DFT results

Calculations on the etch step (*Si)SiF3 + HF(g) → *SiH + SiF4(g) (HF breaking the last Si-Si back bond) on Si(111) covered by 1 ML H (one per top Si atom) (cell area 1.15 nm²) with transition-state theory on ωB97M-V//r2SCAN+rVV10 with a CCSD(T) cluster correction (remark: r2SCAN+rVV10 missed its lab check on barriers) yield a log10 of the gas-surface reaction rate per open site in s⁻¹ at 1 Torr and 25 °C, gas phase as the initial state of -23.2, a log10 of the gas-surface reaction rate per open site in s⁻¹ at 1 Torr and 250 °C, gas phase as the initial state of -12.2, a log10 of the gas-surface reaction rate per open site in s⁻¹ at 1 Torr and 600 °C, gas phase as the initial state of -6.2, a log10 k (k in s⁻¹) at 25 °C, starting from the adsorbed state of -16.9 and a log10 k (k in s⁻¹) at 250 °C, starting from the adsorbed state of -4.8.
Calculations on the etch step (*O)SiF3 + H2O(g) → *OH + SiF3(OH)(g) (H2O breaking the last Si-O back bond; once the site has reacted with 2 HF) on a-SiO2 with 4.1 OH/nm² (starting geometry around one Si atom: Si-F bonds of 1.57, 1.57 and 1.57 Å, Si-O bond of 1.59 Å, in a cell of 1.45 nm²) with transition-state theory on HSE06-D3(BJ)//r2SCAN+rVV10 (remark: r2SCAN+rVV10 missed its lab check on barriers; one patch of a glass that a learned potential made; one site of one small amorphous model; the surface is metastable, as it has a lower form) yield a log10 of the gas-surface reaction rate per open site in s⁻¹ at 1 Torr and 250 °C, gas phase as the initial state of -5.6, a log10 of the gas-surface reaction rate per open site in s⁻¹ at 1 Torr and 600 °C, gas phase as the initial state of -2.8, a log10 k (k in s⁻¹) at 25 °C, starting from the adsorbed state of -12.5, a log10 k (k in s⁻¹) at 250 °C, starting from the adsorbed state of -2.1 and a log10 k (k in s⁻¹) at 600 °C, starting from the adsorbed state of 3.4.